Simulation summary

InAlO₃ in No. 146 by PBEsol → E_form -2.25 eV atom⁻¹